Simulation summary

1. Fm3̄m SrO(100)/I4/mcm Ba₃SiO₅(001) interface: r2SCAN+rVV10 work of separation W_sep 0.586 J/m², shortest distance across the interface 2.42 Å, interfacial dipole 0.567 eV
2. P-6m2 WC(10-10) on I4/mcm Mo2B(001), fit 2: r2SCAN+rVV10 work of separation W_sep 6.51 J/m², shortest distance across the interface 2.10 Å, contact potential difference 0.707 eV
3. Li contact on BeTe(001): DFT (r2SCAN) interfacial energy -2.70 J/m²
4. Fd3̄m HfMo₂(110)/R3̄c LaAlO₃(112̄0) interface: r2SCAN+rVV10 shortest distance across the interface 1.99 Å, interfacial dipole 0.592 eV
5. Pna21 MgSiN2(010) on Pcca BiGaO3(001): r2SCAN+rVV10 with HSE06 band edges barrier height for holes going from MgSiN₂ to BiGaO₃ 0.208 eV, barrier height for electrons going from BiGaO₃ to MgSiN₂ 2.85 eV
6. Re(0001)/NbN(001) interface: r2SCAN+rVV10 work of separation W_sep 3.09 J/m², min(W_sep, 2γ_metal) 3.09 J/m², Young's contact angle 92.0 °, interface distance d_int 2.26 Å
7. R3̄c Al₂O₃(011̄2)/Pna2₁ MgSiN₂(010) interface: r2SCAN+rVV10 work of separation W_sep 3.54 J/m², shortest distance across the interface 1.71 Å, interfacial dipole -0.0846 eV
8. I4̄2d AgAlTe₂(101)/R3̄m NaYS₂(101̄4) interface: r2SCAN+rVV10 work of separation W_sep 0.382 J/m², shortest distance across the interface 2.29 Å, interfacial dipole 0.895 eV
9. 2D heterostructure ZrS₂/WSSe: r2SCAN+rVV10 with HSE06 band edges (remark: this method failed a lab check: barrier for holes) barrier height for holes going from WSSe to ZrS₂ 1.71 eV
10. I4̄2d CuInTe₂(103)/P3̄m1 MgO₂H₂(0001) interface: r2SCAN+rVV10 work of separation W_sep 0.170 J/m², shortest distance across the interface 2.74 Å, interfacial dipole 0.277 eV
11. P42/mnm MgF2(101) on Pbam Ca2SnO4(010): r2SCAN+rVV10 work of separation W_sep 0.825 J/m², shortest distance across the interface 2.01 Å, interfacial dipole 1.25 eV
12. R3̄m RbPrSe₂(0001) covered by Fm3̄m BaF₂(111): r2SCAN+rVV10 with HSE06 band edges (remark: 4f levels left out) barrier height for holes going from BaF₂ to RbPrSe₂ -5.57 eV, barrier height for electrons going from RbPrSe₂ to BaF₂ 0.755 eV
13. InSc₃O (space group P6₃/mmc, No. 194): DFT (r2SCAN) formation energy per atom -1.61 eV per atom
14. Eu contact on BAs(110): r2SCAN with HSE06 band edges (remark: this method failed a lab check: a barrier's change between two contacts on one III–V crystal; this method failed a lab check: a barrier's change between two nitrides or other such compounds on Si or Ge) n-type Schottky barrier 1.38 eV, p-type Schottky barrier 0.379 eV
15. Fm3̄m LiI(100)/I4̄2d MgSiAs₂(101) interface: r2SCAN+rVV10 work of separation W_sep 0.288 J/m², shortest distance across the interface 2.53 Å, interfacial dipole -0.923 eV
16. AlScYLaO₆ (space group P2₁, No. 4): DFT (r2SCAN) shear elastic modulus 100 GPa, Young's modulus 254 GPa